{"compound": "CrAlO2Cl2", "space_group": "Pmm2", "system": "+1.5% uniaxial strain along [010]", "method": "rev-vdW-DF2", "remark": "doubtful", "directional harmonic mean hole mass ⟨1/m_h*⟩⁻¹ [m0]": 1.096}
{"compound": "In2Ga2SSe3", "space_group": "P3m1", "system": "-2% equibiaxial strain in (0001)", "method": "PBE+D3(BJ)", "remark": "doubtful", "directional harmonic mean hole mass ⟨1/m_h*⟩⁻¹ [m0]": 0.425}
{"compound": "Zr2GeSiO8", "space_group": "Cmmm", "method": "optB88-vdW", "directional harmonic mean hole mass ⟨1/m_h*⟩⁻¹ [m0]": 1.771}
{"compound": "ZrGeSi2O8", "space_group": "P3m1", "method": "r2SCAN", "directional harmonic mean hole mass ⟨1/m_h*⟩⁻¹ [m0]": 2.037}
{"compound": "MgHgBr4", "space_group": "P-4m2", "method": "PBE+D3(BJ)", "directional harmonic mean hole mass ⟨1/m_h*⟩⁻¹ [m0]": 1.127}
{"compound": "YTaBr7Cl", "space_group": "P1", "system": "+2.4% biaxial (100) strain at constant perpendicular cell length", "method": "LDA", "directional harmonic mean hole mass ⟨1/m_h*⟩⁻¹ [m0]": 1.142, "strain energy E_s [meV per atom]": 5.030, "average of the two in-plane principal stresses (tension taken as positive) [GPa]": 1.100}
{"compound": "Li6NAs", "space_group": "P-6m2", "method": "PBEsol", "remark": "doubtful: the gap is so narrow that the bands may be inverted", "directional harmonic mean hole mass ⟨1/m_h*⟩⁻¹ [m0]": 0.428}
{"compound": "beryllium selenate", "space_group": "I-4", "method": "PBEsol", "remark": "doubtful", "directional harmonic mean hole mass ⟨1/m_h*⟩⁻¹ [m0]": 2.741}
{"compound": "Sr2ZrTiO6", "space_group": "Amm2", "method": "PBEsol", "remark": "doubtful", "directional harmonic mean hole mass ⟨1/m_h*⟩⁻¹ [m0]": 1.380}
{"compound": "B2CS", "space_group": "R3m", "method": "GLLB-SC", "directional harmonic mean hole mass ⟨1/m_h*⟩⁻¹ [m0]": 0.398}
{"compound": "germanium nitride", "space_group": "P31c", "method": "PBEsol", "remark": "doubtful", "directional harmonic mean hole mass ⟨1/m_h*⟩⁻¹ [m0]": 1.353}
{"compound": "InGaAl2O6", "space_group": "Cm", "method": "PBE", "directional harmonic mean hole mass ⟨1/m_h*⟩⁻¹ [m0]": 3.234}